{"compound": "cubic TiC", "space_group": "Fm-3m", "system": "tantalum substitutional on titanium, chemical potentials bounded by the elemental phases or spontaneous vacancy formation, competing compounds not considered", "method": "RPBE on r2SCAN geometries", "remark": "not checked against measurements", "solution energy of Ta under Ti-rich conditions, relative to bulk Ta [eV]": -1.41, "solution energy of Ta under C-rich conditions, relative to bulk Ta [eV]": -1.91}
{"compound": "HfOF2 in amorphous form", "system": "ligand transfer F* + Al(CH3)3 → CH3* + AlF(CH3)2, which hands CH3 to a top Hf atom (originally bonded to 6 F), in-plane supercell area: 1.39 nm2", "method": "r2SCAN+rVV10", "remark": "one site of one small amorphous model", "d(C–Hf) of the new bond in the product [angstrom]": 2.16}
{"compound": "trigonal Nb2N", "space_group": "P-31m", "system": "carbon diffusing interstitially, stable site: C in place of N, N pushed out, slowest path, the [001] direction", "method": "RPBE + harmonic transition-state theory on rescaled r2SCAN geometries and vibrations", "remark": "not checked against measurements; the lowest interstitial has a host atom off its site, which may take a high barrier to reach; in the undisturbed crystal it would dissolve less, bind to vacancies more strongly and perhaps move faster; reaching this path from the most stable site may cost more", "base-10 logarithm of the diffusivity D (m²/s) at 100 °C": -49.9, "base-10 logarithm of the diffusivity D (m²/s) at 400 °C": -30.3, "base-10 logarithm of the diffusivity D (m²/s) at 800 °C": -21.2, "diffusion E_a (local Arrhenius slope, 400 °C) [eV]": 3.25, "log₁₀[D₀/(m² s⁻¹)] at 400 °C": -5.9}
{"compound": "cubic Zr3Al", "space_group": "Pm-3m", "system": "random substitution of aluminum by zirconium, 23% of Al sites, equivalent to 5.8 per 100 total lattice sites", "method": "r2SCAN on PBEsol geometries", "N(E_F) [states/(eV atom)]": 0.91}
{"compound": "2% biaxially tensile-strained free-standing ML 2H-WSe2 containing one Ti_W defect", "method": "HSE06", "remark": "such sites, shapes and spins missed their lab check", "Bader charge of the Ti atom in charge state -1 [e]": 1.61, "total spin magnetisation (q = -2) [μ_B]": 0.0, "d_NN(Ti–Se), q = -2 [angstrom]": 2.54, "Bader charge of the Ti atom in charge state -2 [e]": 1.60}
{"compound": "Si4O5N2/Si(001) stack", "system": "Si atom (bonded to 1 H at 1.47 Å, 2 O at 1.65 to 1.67 Å and 1 N at 1.78 Å; bonded to the added H; 2.5 Å into the amorphous Si4O5N2 from the interface) at an O vacancy with added H (charge -1; 2.1 Å into the amorphous Si4O5N2 from the interface) in a stack", "method": "HSE06 ΔSCF", "remark": "atoms' shifts narrowly missed their lab check; one small model of the interface; the frozen core made Si's shifts 12% too large in test molecules; includes this model's interface dipole", "Si 2p CLS vs. the average BE inside defect-free Si [eV]": 3.07}
{"compound": "F_O defect in a-In-Ga-Zn-O with a cation ratio of In:Ga:Zn = 1:4:1", "method": "DD-PBE0", "remark": "a learned potential made the glass; not checked against measurements; some of the neutral vacancies are shallow in r2SCAN, and may ionise in a larger cell", "standard deviation over sites of the Fermi level, counted upwards from the conduction band minimum, at which the ion takes two electrons and parts into a neutral O vacancy and a distant ion (charge +1) [eV]": 0.29}
{"compound": "amorphous In-Ga-O with In:Ga = 1:5", "system": "Ga atom (bonded to 4 O at 1.86 to 1.89 Å), pristine, quenched model 3", "method": "HSE06 on r2SCAN geometries", "remark": "such values missed their lab check; a learned potential made the glass", "nuclear quadrupole coupling constant C_Q of ⁷¹Ga [MHz]": 21.8}
{"compound": "HfF4(100)", "system": "ligand transfer F* + HCOOH → HCOO* + HF, which hands HCOO to a top Hf atom (originally bonded to 6 F), in-plane supercell area: 1.52 nm2", "method": "r2SCAN+rVV10", "net Bader charge on the reacting Hf atom at the saddle point [e]": 2.92, "net Bader charge on the reacting F atom at the saddle point [e]": -0.74, "net Bader charge on the reacting H atom at the saddle point [e]": 0.74}
{"compound": "amorphous In-Ga-Zn oxide (In:Ga:Zn = 2:1:3)", "system": "Zn atom (bonded to 4 O; 3.47 Å from the defect) at an O vacancy holding two H (charge 0; as two H on metals; the missing O was bonded to 3 In and 1 Zn; nearest metals In at 2.0 Å, Zn at 2.3 Å, In at 2.5 Å, In at 2.5 Å and Zn at 2.6 Å)", "method": "LAK on r2SCAN geometries", "remark": "such values missed their lab check; a learned potential made the glass", "⁶⁷Zn quadrupole coupling constant (C_Q) [MHz]": 26.1}
{"compound": "zircon-type HfSiO4", "system": "complex of a silicon-on-hafnium antisite defect and a nitrogen substitutional on oxygen, charge -2, spin 1/2, about C1 symmetry, nucleus: O with 2 Si at 1.64 to 1.77 Å and 1 Hf at 2.31 Å, 1.77 Å from the atom with the most spin", "method": "DD-PBE0 on HSE06 geometries", "¹⁷O hyperfine coupling (A_xx + A_yy + A_zz)/3 [MHz]": -84.7, "¹⁷O anisotropic HFCC A_aniso (A∥ = A_iso + 2A_aniso) [MHz]": -7.42, "oxygen-17 quadrupole coupling constant (QCC) [MHz]": -4.56, "atomic spin population (Voronoi partitioning) [electrons]": 0.051}
{"compound": "Sb2Te3", "system": "Sb knock-on, tetradymite structure, PKA bonded to 6 Te, 140-atom supercell at 0 K, r2SCAN+rVV10 lattice, recoil along [-0.84 1 -0.16 -0.28], 14° from the nearest bond direction, impact parameter 0.8 Å with the Te atom 3.1 Å ahead, single trajectory at 10.9 eV recoil energy", "method": "PBEsol on r2SCAN geometries", "remark": "not checked against measurements", "max. PE over trajectory frames (perfect lattice taken as zero) [eV]": 6.45}